MgSnAsP [I212121], (001) surface by the study of adsorption in HSE06 (starting from r2SCAN's structures) → CO adsorption energy (HSE06) -0.31 eV
Fe$_{11}$Ti$_5$O$_{24}$ [P1, #1] by HSE06 → theoretical band gap 1.57 eV
ZrW$_2$ [Fd$\bar{3}$m, #227] by RPBE (remark: −0.99 eV and −0.71 eV on other faces) → E$_{ad}$ of H using RPBE -0.96 eV
Sc$_3$SeS$_2$ [Immm, #71] by r2SCAN → bulk elastic modulus 99 GPa
ErVO4 [I41/amd], (100) surface by r2SCAN → surface formation energy 0.66 J m⁻²
Pb$_2$CdTeO$_6$ [P2$_1$/c, #14] by r2SCAN+rVV10 → theoretical band gap 2.55 eV
BeP2 [P21/c] by G0W0 from r2SCAN → theoretical direct bandgap E$_g$,dir (G0W0 with SOC) 1.99 eV, theoretical minimum direct gap minus fundamental gap from G0W0 with spin-orbit coupling 0.03 eV
Hf3Cu4Si4 [Immm], (121) surface by learned potential, on a structure that it relaxed and DFT didn't → CO adsorption energy from a machine learning potential (structure relaxed with that potential, not DFT) -1.13 eV
Ag$_2$CuPS$_4$ [I$\bar{4}$, #82] by a search for surface states (r2SCAN) (remark: may differ on a face or cut of like energy) → theoretical intrusion of empty surface bands into the bulk gap 0.00 eV, theoretical extent of occupied surface states into the band gap 0.00 eV, theoretical total in-gap energy width of surface states 0.00 eV
Ba$_{24}$HfMo$_7$O$_{48}$ [P1, #1] by r2SCAN → theoretical band gap 0.87 eV
SrRhPb [Pnma, #62], neutral strontium vacancy (V$_{\mathrm{Sr}}$) by r2SCAN → vacancy-induced change in total magnetic moment 0.00 μ_B
Tb$_3$Ni$_6$Ge$_2$ [Im$\bar{3}$m, #229] by r2SCAN (remark: 4f moments left out) → net magnetic moment μ 0.00 μ_B/atom
La$_2$Pd$_3$Au$_4$ [Cmcm, #63] by r2SCAN → average volume per atom 19.9 Å³ per atom
Pb$_4$SnTeS$_4$ [R3m, #160] by HSE06 → theoretical band gap 0.68 eV
tetraphosphorus heptoxide [P2$_1$/c, #14], (100) facet by r2SCAN+rVV10 → surface formation energy 0.16 J m⁻²
Bi$_2$GeSe$_4$ [R$\bar{3}$m, #166] by r2SCAN+rVV10 → formation energy per atom -0.36 eV atom⁻¹
Bi$_{24}$AuSb$_7$S$_{48}$ [P1, #1], (1$\bar{1}$1) facet by r2SCAN+rVV10 (remark: may be polar) → surface formation energy 0.46 J m⁻²
KRh$_2$B$_2$ [I4/mmm, #139] by r2SCAN → net magnetic moment μ 0.00 μ_B/atom
AgZn$_2$InS$_4$ [I$\bar{4}$, #82] by r2SCAN+rVV10 → volumetric mass density 4.63 g cm⁻³, signed distance to the hull of all other phases (positive above) 11 meV/atom, crystal binding energy relative to isolated atoms 3.42 eV atom⁻¹
CaBi$_3$O$_6$ [R$\bar{3}$, #148] by r2SCAN+rVV10 → volumetric mass density 8.03 g cm⁻³, signed distance to the hull of all other phases (positive above) 97 meV/atom, crystal binding energy relative to isolated atoms 4.31 eV atom⁻¹, DOS at E$_F$ 0.25 per eV per atom
Y$_3$AlN$_2$ [P6$_3$/mmc, #194], (10$\bar{1}$0) facet by r2SCAN (remark: on (10−10), next to Al and Y) → r2SCAN final-state (FS) energy of H$_2$ split into neighbouring adsorbates -1.27 eV
murdochite-type Mg$_6$MnO$_8$ by r2SCAN+U+rVV10 → bulk elastic modulus 155 GPa
YNiZn [Pnma], (201) surface, no spin by r2SCAN → work function 3.61 eV
Ba$_5$Mg$_4$Au$_4$ [I4/m, #87] by r2SCAN → volumetric mass density 6.52 g cm⁻³, signed distance to the hull of all other phases (positive above) 32 meV/atom, crystal binding energy relative to isolated atoms 2.88 eV atom⁻¹, DOS at E$_F$ 0.74 per eV per atom
AgPbSbS$_3$ [P2$_1$/c, #14] by r2SCAN → formation energy per atom -0.39 eV atom⁻¹
lithium cyanide [Pnma, #62] by r2SCAN+rVV10 → volumetric mass density 1.18 g cm⁻³, signed distance to the hull of all other phases (positive above) 324 meV/atom, crystal binding energy relative to isolated atoms 5.03 eV atom⁻¹ [experiment: density 1.075 g/cm³ (298 K)]
D019 Mn$_3$Ge, (0001) facet by r2SCAN → surface formation energy 1.26 J m⁻²
Sc2NiIr5B2 [P4/mbm], (311) surface, no spin by r2SCAN → work function 4.51 eV
TiV3O6 [R3] by r2SCAN → volumetric mass density 4.87 g cm⁻³, signed distance to the hull of all other phases (positive above) -7 meV/atom, crystal binding energy relative to isolated atoms 6.40 eV atom⁻¹
Sr4MnTi3O12 [Im-3m], (100) surface by r2SCAN → surface formation energy 1.28 J m⁻²
Sc$_6$GeSe$_5$ [C2/m, #12], (131) facet by r2SCAN → work function 3.09 eV
InGa$_2$N$_3$ [P6$_3$mc, #186], spin polarization neglected by r2SCAN → volumetric mass density 6.44 g cm⁻³, crystal binding energy relative to isolated atoms 4.13 eV atom⁻¹